Computed values

crystal, space group, case, theory, remark, result
"the aqueous conversion of [FeCl2(OH)(H2O)2]⁻ (trigonal bipyramidal, quintet) to [FeCl2(OH)(H2O)]⁻ (tetrahedral, quintet)", -, balanced by liquid water, ωB97M-V/SMD//B3LYP-D4 with no outer waters, not checked against measurements, change in standard Gibbs free energy at 25 °C -1.2 kJ/mol
monoclinic (P21/c) Hf0.75Zr0.25O2 with Ga on 12.5% of the cation sites and compensating vacancies on 3.12% of the O sites, -, "stress-free, one quasi-random Hf21Zr7Ga4O62 cell", DFT (LDA), not checked against measurements, "min(apc, bpc, cpc) 5.066 angstrom; intermediate edge length of the pseudocubic cell 5.087 angstrom; long-axis lattice parameter of the pseudocubic cell 5.222 angstrom"
unmodified ZrN (100) surface, -, "ordered monolayer of the thiol C8H18S (R-SH → RS* + ½ H2, R = octyl)", r²SCAN+rVV10 on rev-vdW-DF2 geometries, "not checked against measurements; a small difference, which magnifies errors", "incremental reaction energy per added molecule (3.18 → 3.82 nm⁻², negative if exothermic) -3.0 eV; incremental reaction energy per added molecule (3.82 → 4.77 nm⁻², negative if exothermic) -2.4 eV"
a-InGaZnO4 (cooling rate 3 K/ps), -, "O atom (bonded to 2 In and 1 Zn; 3.20 Å from the defect) at interstitial H (charge +1; as a hydroxyl; nearest metals Ga at 2.3 Å, Ga at 2.6 Å, In at 2.8 Å, Zn at 2.9 Å and In at 3.0 Å)", LAK on r²SCAN geometries, such values missed their lab check; a learned potential made the glass; includes a lasting rearrangement of the glass, ¹⁷O NMR quadrupolar coupling parameter C_Q 4.83 MHz
"bare tetragonal SrTiO3(001), TiO2-ended", -, "ordered monolayer of the phosphonic acid C10H6F17O3P (R-PO(OH)2 → RPO3H* + H*, R = 1H,1H,2H,2H-perfluorodecyl, H* on a surface anion)", r²SCAN+rVV10 on rev-vdW-DF2 geometries, "not checked against measurements; a small difference, which magnifies errors", "incremental reaction energy per added molecule (1.65 → 2.20 nm⁻², negative if exothermic) -3.3 eV; incremental reaction energy per added molecule (2.20 → 3.30 nm⁻², negative if exothermic) -4.6 eV"
clean CoSi2(111) surface with Si–Co–Si trilayer termination, -, "O atom (in Cl2MoO; bonded to Mo, and to Si and Co of the surface) of reacted MoOCl4 (split into Cl2MoO (on Co and Si), Cl (on Si) and Cl (on Co and Si)), coverage 0.91 per nm²", r²SCAN on r²SCAN+rVV10 geometries, other products may be lower, "ground-state Bader charge of O -1.30 e; Bader charge on O in the core-hole state, including the charge of the hole -0.86 e; increase in the adsorbate's Bader electron population with the core hole (an overestimate of the charge transfer) 0.72"
wet-etch step in which H3PO4 in water breaks the W-O bond of the WO3 cluster model WO2(OH)-OWO2OH, -, "1 further explicit water, etchant at 1 mol/L, a path on which the metal first binds the new group", LC-ωPBE-D3(BJ)/SMD//B3LYP-D4, "this method missed its lab check; the metal has fewer neighbors than in many solids, so may react far more easily than its film; the metal may hold too few waters; ωB97M-V's barriers on metals are below measured ones; forms with a further bridge, which can be much lower, were left out", "ΔG‡ at 25 °C (maximum rise in G from the reactants or any prior minimum) 38.3 kJ/mol; log₁₀(k_TST/s⁻¹) per bond (25 °C, [etchant] = 1 M) 6.1"
amorphous In-Ga-O with In:Ga = 2:1, -, "O atom (bonded to 2 In and 1 Ga; 2.74 Å from the defect) at an O vacancy (charge +2; the missing O was bonded to 2 In and 1 Ga; nearest metals In at 2.2 Å, In at 2.2 Å, Ga at 2.9 Å, In at 3.1 Å and Ga at 3.2 Å)", DFT (r2SCAN), "not checked against measurements; a learned potential made the glass; without the cell's charged background, about 0.2 eV higher per unit of positive charge; with the core hole its sign may differ", "O 1s binding energy shift without final-state effects, relative to the O average in the defect-free film 0.18 eV; defect-induced initial-state shift in the O 1s binding energy of the same atom 0.09 eV"
amorphous In-Ga-O with In:Ga = 1:1, -, "In atom (bonded to 6 O at 2.04 to 2.39 Å), defect-free, quenched sample 7", DFT (r2SCAN), "such values missed their lab check, which had only other elements; a learned potential made the glass", C_Q(¹¹⁵In) 260 MHz; quadrupole asymmetry parameter η 0.18
amorphous In-Ga-O with In:Ga = 1:5, -, "O atom (bonded to 2 In and 1 Ga; to 2 In and 2 Ga without the defect; 1.83 Å from the defect) at an O vacancy (charge +2; the missing O was bonded to 1 In and 2 Ga; nearest metals Ga at 1.9 Å, In at 2.2 Å, Ga at 2.3 Å, Ga at 3.2 Å and Ga at 3.3 Å)", HSE06 on r²SCAN geometries, such values missed their lab check; a learned potential made the glass, ¹⁷O NMR quadrupolar coupling parameter C_Q 4.96 MHz
adsorbate-free Co(0001), -, "Cl atom (bonded to W) of intact adsorbed WCl5, coverage 1.19 per nm²", PBEsol ΔSCF on r²SCAN+rVV10 geometries, "not checked against measurements; a charge-transfer final state, so the main line may lie higher", "BE(Cl 2p3/2) + Φ(adsorbate-free surface) − BE(Cl 2p3/2, Cl bonded to H in HCl gas) -4.43 eV"
the reaction SiCl4* → SiCl3* + Cl* on Si-terminated Mo3Si(110) precovered with 16.3 O per nm², -, 1.35 nm² cell, harmonic transition-state theory on rev-vdW-DF2, "this method missed its lab check on clean surfaces' barriers; the barrier may be too high, as the path starts above the reactants' lowest state; the surface itself rearranges; counts from the reactant's rearranged layer; the top may be too high, as its layer is in a higher form than the reactant's; the search may have missed a lower arrangement of the layer; may include a further rebuilding of the surface; the barrier may be too low, as DFT didn't follow the whole path; a lower path may have been missed; may be too fast, as any rise to the separated fragments isn't counted", "log10 of the reactive sticking probability at 300 °C, assuming no blocking by the layer -13.1"
H interstitial in an amorphous In-Mg mixed oxide (In:Mg = 5:1 by moles of metal), -, "charge -1, as a hydroxyl whose O is bonded to In at 2.15 Å, In at 2.16 Å, In at 2.26 Å, with the next O 1.48 Å from H", DFT (r2SCAN), a learned potential made the glass; this method's wavenumbers just missed their lab check, harmonic wavenumber of the O–H stretching mode 2745 cm⁻¹; oxygen–hydrogen bond length 1.010 angstrom; Bader charge of the hydrogen atom 0.62 e
gaseous TaFCl4, -, name: tetrachlorofluorotantalum, G0W0@ωB97X-D3(BJ)//ωB97X-D3(BJ), not checked against measurements, "binding energy of the occupied level numbered 7 from the HOMO, degenerate sets counted once 14.4 eV; binding energy of the occupied level numbered 8 from the HOMO, degenerate sets counted once 15.0 eV; binding energy of the occupied level numbered 9 from the HOMO, degenerate sets counted once 15.9 eV; binding energy of the occupied level numbered 10 from the HOMO, degenerate sets counted once 16.7 eV; binding energy of the occupied level numbered 11 from the HOMO, degenerate sets counted once 25.2 eV; binding energy of the occupied level numbered 12 from the HOMO, degenerate sets counted once 25.9 eV"
bixbyite indium oxide, No. 206, "iridium at the indium position (IrIn), on the In site with 6 O neighbours at a mean 2.18 Å, net spin 3 μB at charge +3 and 2 μB at charge +2", DD-r²SCAN, such values missed their lab check, photoluminescence linewidth at 0 K for recombination of a conduction-band electron with the defect in charge state +3 0.41 eV
second transition state for Si–Ge bond cleavage in the SiGe cluster model SiH2(OH)-GeH3 by HF and H3O⁺ in aqueous solution, -, "3 further explicit waters, etchant at 1 mol/L, its parts already together, associative path; at this point: Si-Ge breaks and 2 H transfers", ωB97M-V/SMD//B3LYP-D4, -, WBI of the Si–Ge bond to the leaving group 0.25; partial charge on the central Si from IAO population analysis 1.36 e; leaving Ge atom charge (IAO) -0.34 e
hexagonal rhenium, No. 194, "fluorine in an interstitial position (F_{i}), under 1 bar of F2, if no compound forms", RPBE on rescaled r²SCAN geometries, not checked against measurements, "log₁₀ ceq (dissolved F atoms per host atom, T = 100 °C) -38.7; log₁₀ ceq (dissolved F atoms per host atom, T = 400 °C) -23.5; log₁₀ ceq (dissolved F atoms per host atom, T = 800 °C) -16.4"
monoclinic ordered Sc0.125Al0.875N, No. 8, "lithium at the scandium position (LiSc), an ordered alloy", hybrid DFT (HSE06), the host's gap may be too narrow, (0/1-) thermodynamic transition level above the valence band edge 1.31 eV; (0/1-) thermodynamic transition level below the conduction band edge 4.04 eV; (1-/2-) thermodynamic transition level above the valence band edge 1.99 eV; (1-/2-) thermodynamic transition level below the conduction band edge 3.36 eV
gas-phase dissociation Hf(NMe2)3(SMe) → Hf(NMe2)3 + SMe, -, -, PBE0-D3(BJ)//ωB97X-D3(BJ), not checked against measurements, "bond strength (BDE, 0 K) 4.02 eV"
cubic tantalum carbide, No. 225, "free-standing wire, 1.27 nm across and running along [110],, 36 atoms per repeat, as Ta18C18", DFT (r2SCAN), -, fractional coordination loss 1 − ⟨Z⟩/Z_bulk of the ideal cut (neighbors within 2.68 Å) 17 %; ratio of undercoordinated to total atoms Nuc/N_tot for the ideal bulk truncation 50 %
rhombohedral perovskite lanthanum aluminate, -, "molybdenum at the aluminum position (MoAl), with the pure elements as reservoirs", r²SCAN with HSE06 band edges, not checked against measurements, midgap formation energy 4.11 eV; most stable charge state with the Fermi level at midgap 2 e
"unpassivated, adsorbate-free Ge(001) surface, 2×1", -, "reaction H2O(g) → OH* + H* (dissociative adsorption; OH goes to the Sn atom and H to the Ge atom) at neighbouring atoms of two dimers in one row (bare Ge and bare Sn), 2.56 nm² cell", HSE06-D3(BJ)//r²SCAN+rVV10, r2SCAN+rVV10 missed its lab check on barriers, barrier height referenced to the adsorbed state 1.06 eV; energy of the transition state above the separated reactants 0.47 eV; reverse barrier 1.02 eV
Al/Ru-terminated RuAl(110) with adsorbed RuH2(PF3)2, -, -, optB88-vdW//rev-vdW-DF2, the same calculation in rev-vdW-DF2 missed its lab check; a bond is so stretched that an adsorbate may be little more than its pieces; a ligand is bound by another atom than usual, formation energy w.r.t. Ru(s) + HF(g) + PH3(g) + H2(g) -5.84 eV
oxidation of the Si–H bond in the silicon cluster model SiH(SiH3)F–H by peracetic acid in water, -, "3 further explicit waters, etchant at 1 mol/L, multistep oxidation", ωB97M-V/SMD//B3LYP-D4, this method missed its lab check, "reactant-complex free energy at 25 °C, referenced to the free reactants 21.0 kJ/mol; Gibbs free energy difference ΔG at 25 °C of transition state 1 (Si-O formation accompanied by H transfer) with respect to the sum of the isolated reactants 38.7 kJ/mol; free energy ΔG of the reaction intermediate referenced to infinitely separated reactants (adduct, 25 °C) 36.8 kJ/mol; Gibbs free energy of TS2 (H–O formation, Si–H and O–O cleavage, H transfer) relative to the separated reactants at 25 °C 85.8 kJ/mol; relative Gibbs energy of the post-reaction complex (25 °C, separated reactants as zero) -423.9 kJ/mol"
chlorinated α-Al2O3(0001) surface with 5.1 nm⁻² terminal Cl and 5.1 nm⁻² bridging OH, -, "surface O atom (bonded to 3 Al, and to Zr of the adsorbate; 2.4 Å below the adsorbate-free surface's top heavy atom) beside the adsorbed product of the step O-H* + Zr(NMe2)4 → O-Zr(NMe2)3* + HNMe2, coverage 0.73 per nm²", r²SCAN on r²SCAN+rVV10 geometries, the product may have lower forms, "ground-state Bader charge of O -1.64 e; Bader charge on O in the core-hole state, including the charge of the hole -0.95 e"
Hf on Si's site near the interface of monoclinic HfO2(001) on amorphous SiO2, -, "0.9 Å into the amorphous SiO2 from interface 2, at a site bonded to 4 O", TASK, one site in one model; one charge is only metastable; the same calculation in HSE06 missed its lab check, "trap energy above the monoclinic HfO2 valence band, -1/-2 transition 6.03 eV"
orthorhombic disilicon dinitride oxide, No. 36, "iron at the silicon position (FeSi), net spin 4 μB at charge 0 and 5 μB at charge -1", HISS + one-dimensional multiphonon theory with HSE06 coupling, "from an extrapolated curve; near or past the s-wave limit, so it only shows fast capture; such values missed their lab check badly, and real capture can be far faster", direct MPE hole capture cross section at room temperature (initial charge -1) 5.2e-14 cm²
aluminum nitride, -, "silicon–titanium complex (SiAl–TiAl), charge 0, spin 1, about C1 symmetry, nucleus: Si with 4 N at 1.72 to 1.79 Å, part of the defect, 3.17 Å from the atom with the most spin", hybrid DFT (HSE06), -, site spin magnetisation (Voronoi-cell integration) 0.013 electrons; PAW-sphere s spin population of the atom 0.004 electrons; local p-channel spin population (PAW-sphere projection) 0.005 electrons; d contribution to the site's PAW-sphere spin magnetisation 0.001 electrons
Si4O5N2/Si(001), -, "Si dangling bond (backed by three Si, a model of the Pb1 centre) with added Br near the interface, 1.1 Å into the Si from interface 2", hybrid DFT (HSE06), one site in one model, "total spin moment in charge state 0 0.00 Bohr magnetons; shortest bond distance from the Br atom, to a neighbouring Si, charge state 0 2.223 angstrom; intrinsic atomic orbital (IAO) partial charge of Br in charge state 0 -0.13 e"
a-SiO2 terminated by OH at an areal density of 4.1 nm⁻², -, "band of the bend of OH bonded to Si (mixed with the Si-O stretch of OH bonded to Si; the 2nd highest in wavenumber of 3 such; one mode per cell) at the reacting site before the step (O)2Hf(NEtMe)2* + H2O → (O)2Hf(NEtMe)(OH)* + HNEtMe (earlier: Hf(NEtMe)4 binds at O-H and loses NEtMe as HNEtMe, then the grafted group loses NEtMe as HNEtMe to another O-H), 1.5 nm² cell", DFT (PBEsol), "not checked against measurements; one small patch, and a learned potential made the glass; rough, from few k-points", per-cell infrared absorption intensity summed over x and y in the surface plane 12 km/mol
amorphous Ga-Zn-O with Ga:Zn = 1:1, -, "O atom (bonded to 3 Ga; 3.47 Å from the defect) at interstitial H (charge -1; as a hydroxyl; nearest metals Ga at 2.3 Å, Zn at 2.4 Å, Zn at 2.6 Å, Zn at 2.7 Å and Zn at 2.9 Å)", LAK on r²SCAN geometries, such values missed their lab check; a learned potential made the glass; metals trap two of the electrons, ¹⁷O NMR quadrupolar coupling parameter C_Q 4.88 MHz
clean MgO(100) slab, -, "Ga atom (bonded to 3 C, and to O of the surface) of intact adsorbed GaEt3, coverage 0.71 per nm²", r²SCAN+rVV10, -, shortest Ga-C bond distance 2.00 angstrom; maximum Ga–C bond length 2.03 angstrom; length of the Ga-O bond to the substrate 2.06 angstrom; z − z(top heavy atom of the adsorbate-free surface) 2.2 angstrom